{"formula": "β-Si3N4", "sg": "P63/m", "case": "complex of a substitutional Al impurity at the Si site and a substitutional Mg impurity at the Si site, charge 0, spin 1/2, about C1 symmetry, nucleus: N with 2 Si at 1.73 Å and 1 Mg at 2.05 Å, with the most spin", "xc": "r2SCAN on HSE06 geometries", "C_Q(¹⁴N) [MHz]": 2.72, "net spin within the atom's Voronoi cell [electrons]": 0.516}
{"formula": "initially bare RuAl(110), after adsorbing 8.0 N per nm²", "case": "1.00 nm² cell", "xc": "r2SCAN+rVV10", "remark": "a rebuilt layer, which a real surface needn't reach; from a provisional projection; r2SCAN+rVV10's magnetism here may be an artefact", "mean ICOHP for N-Al pairs where the added N binds to 3 Al [eV]": -6.44, "ICOBI bond index of the N–Al bonds, averaged over added N with Al coordination number 3": 0.76}
{"formula": "InGaZnO4 (amorphous)", "case": "Ga atom (neighbours O at 1.84, 1.85 and 1.89 Å; nearest metal Zn at 2.90 Å; 1.97 Å from the defect) with the most spin in its sphere at an O vacancy holding one H (charge 0; as H on metal; the missing O was bonded to 1 In, 1 Ga and 2 Zn; nearest metals Ga at 2.0 Å, Zn at 2.2 Å, In at 2.3 Å, Zn at 2.4 Å and In at 3.5 Å)", "xc": "r²SCAN", "remark": "a learned potential made the glass; it may ionize in a larger cell; this form is never the stable one in HSE06", "N_s↑ − N_s↓ in the atom's PAW sphere [electrons]": 0.164, "p-projected spin density integrated over the atomic PAW sphere [electrons]": 0.115, "l = 2 spin population in the atom's PAW augmentation sphere [electrons]": 0.000}
{"formula": "bare (100) face of diamond, reconstructed 2×1 with symmetric dimers", "case": "S atom (in C2H5S; bonded to C, and to C of the surface) of reacted EtSH (split into C2H5S (on C) and H (on C)), areal coverage of 0.99 per square nanometer", "xc": "r2SCAN ΔSCF on r2SCAN+rVV10 geometries", "remark": "its lab check passed, but had no case like this; other products may be lower", "S 2p3/2 core ionization energy (relative to the vacuum level of the surface with no adsorbate, calibrated using one experimental peak) [eV]": 168.10}
{"formula": "polar o-phase (Pca21) ZrO2(001) capacitor with NiO2-terminated LaNiO3(001) top and bottom electrodes shorted together", "case": "film thickness 8 cation planes, cubic perovskite LaNiO3 matched to the film, single-domain model with abrupt interfaces, polarization counted from cubic fluorite", "xc": "self-consistent HSE06 on r2SCAN+rVV10 geometries", "remark": "not checked against measurements; the electrode is strained by up to 5.7%; an electrode reconstructed; sensitive to spin; carriers spilled into the film in r2SCAN+rVV10, so barriers and fields reflect a pinned band edge, not the interface; a hybrid is unreliable in the metal", "out-of-plane electric field in the film (negative when opposite to the polarization) [MV/cm]": -1.5}
{"formula": "Mn at the Σ3 (112) symmetric tilt boundary with a [1-10] tilt axis in fcc iridium", "case": "taking the place of iridium atoms, 1.38 solute atoms per square nanometre", "xc": "r2SCAN + Landauer transport", "remark": "this method missed its lab check on pure metals' clean boundaries; what a magnetic solute adds depends strongly on the functional; may not be converged", "increase in resistance-area product over the clean boundary [fΩ m²]": 0.072, "areal resistance [fΩ m²]": 0.646, "average electron reflection coefficient [%]": 56.3, "Landauer conductance per unit cross-sectional area [×10¹⁵ S/m²]": 0.8715}
{"formula": "Ge on Si's site near the interface of HfO2/SiO2 on Si(001)", "case": "1.2 Å into the amorphous SiO2 from interface 2, the first interface of SiO2 with HfO2, at a site bonded to 4 O", "xc": "TASK", "remark": "one site in one model; shallow levels aren't counted; includes a wider rearrangement of the stack", "stable charge state at the Si VBM [e]": 0.00, "q at E_F = E_CBM of Si [e]": -2}
{"formula": "Nb", "sg": "Im-3m", "case": "diffusion of Nb-site Ta via Nb vacancies, path: the lowest for long-range travel", "xc": "RPBE", "remark": "an unconfirmed saddle; the same calculation in PBEsol missed its lab check", "lowest principal value of the elastic dipole difference, saddle point minus orientation-averaged ground state (positive = expansive) [eV]": -6.4, "middle eigenvalue of ΔP = P_saddle − ⟨P_ground state⟩, with ⟨ ⟩ the average over orientations (positive for lattice expansion) [eV]": 2.9, "highest principal value of the activation elastic dipole tensor (saddle point minus orientation-averaged ground state, positive for expansion) [eV]": 2.9}
{"formula": "one Kr atom on free-standing monolayer h-BN with a triangular 16-atom hole (ten B and six N) whose 12 rim atoms are replaced by O", "case": "relaxed defect with distinct sides, one designated upper", "xc": "rev-vdW-DF2 on r2SCAN+rVV10 geometries", "remark": "r2SCAN+rVV10 missed its lab check on the few such cases measured", "adsorption energy in the physisorption well on the upper side, negative if bound [eV]": -0.100}
{"formula": "reaction Rh(EtCp)(chd)* + H* → Rh(chd)* + EtCpH* on Rh(100)", "case": "EtCpH: 1-ethylcyclopentadiene, chd: 1,3-cyclohexadiene", "xc": "harmonic transition-state theory on optB88-vdW//rev-vdW-DF2", "remark": "the same calculation in rev-vdW-DF2 missed its lab check on barriers; the path may rise further; only an estimate, as no saddle converged", "log10 of the forward rate constant in s⁻¹ at 200 °C, per site at unit coverages": 11.1, "log10 of the forward rate constant in s⁻¹ at 300 °C, per site at unit coverages": 11.5, "log10 of the forward rate constant in s⁻¹ at 400 °C, per site at unit coverages": 11.8, "log10 of the backward rate constant in site⁻¹ s⁻¹ at 300 °C and unit coverages": -4.8}
{"formula": "an intermediate of the gas-phase ligand exchange WH3(O)Cl + BH3 → WH4(O) + BH2Cl", "case": "singlet, with both the old and the new bonds", "xc": "ωB97X-D3(BJ)", "S − S(separated reactants) at 298 K and 1 bar [J/(mol K)]": -152.9, "W–B distance for the extra bond between the two reactants [angstrom]": 2.36, "order of the additional tungsten-boron bond between the two reacting species from Mayer analysis": 0.31, "sum of Hirshfeld charges on the atoms of the first reactant [e]": 0.07}
{"formula": "free-standing wurtzite (P6_3mc) GaN(0001) slab with 6 cation layers", "case": "adsorption of OH⁻ at the positive polar face and H⁺ at the opposite face, each at an areal density of 3 per 35 Å², 2×2 cell", "xc": "r2SCAN+rVV10", "remark": "the same calculation in HSE06 missed its lab check; sensitive to the arrangement of H; the k-mesh can miss a band edge", "E_vac − E_VBM(bulk) at the positive polar surface [eV]": 5.13}
{"formula": "amorphous Ga-Zn oxide (Ga:Zn = 1:2)", "case": "O atom (bonded to 4 Zn at 1.94 to 2.02 Å), defect-free, quenched sample 4", "xc": "r2SCAN with semicore states", "remark": "such values missed their lab check; a learned potential made the glass", "¹⁷O quadrupolar coupling constant C_Q [MHz]": -2.50}
{"formula": "amorphous ternary oxide containing indium and gallium in a mole ratio of 3 to 1", "case": "In atom (bonded to 5 O; 3.75 Å from the defect) at interstitial H (charge -1; as a hydroxyl; nearest metals Ga at 2.7 Å, Ga at 2.7 Å, In at 2.8 Å, In at 2.8 Å and Ga at 3.2 Å)", "xc": "HSE06 on r2SCAN geometries", "remark": "such values missed their lab check, which had only other elements; a learned potential made the glass; metals trap two of the electrons, and in HSE06 such forms are almost never as stable as charge +1; includes a lasting rearrangement of the glass; the sign means little, as η is near 1", "¹¹⁵In quadrupole coupling C_Q (eQV_zz/h) [MHz]": 290}
{"formula": "Al1 Pd1", "sg": "P213", "case": "complex of an interstitial C atom and an Al monovacancy", "xc": "PBEsol + defect scattering theory", "remark": "not checked against measurements", "dilute-limit defect resistivity per at.% [μΩ cm per at.%]": 34.6}
{"formula": "ordered Hf0.5Zr0.5O2", "sg": "Pc", "case": "substitutional Co impurity at the Hf site, polar orthorhombic phase, Hf and Zr in alternate (001) planes, charge +1, spin 1, about C1 symmetry, nucleus: Zr with 7 O at 2.08 to 2.29 Å, 3.63 Å from the atom with the most spin", "xc": "HSE06", "remark": "hardly checked against measurements for such a metal; a lower, rearranged state exists; the ground state is unsure; the isotropic part is numerically unsure by about 3 MHz; the isotropic part lacks core polarization", "⁹¹Zr hyperfine interaction tensor eigenvalue closest to zero [MHz]": -1.76, "intermediate-magnitude principal value of the ⁹¹Zr hyperfine tensor [MHz]": -1.91, "largest-magnitude principal value of the ⁹¹Zr hyperfine tensor [MHz]": -3.57}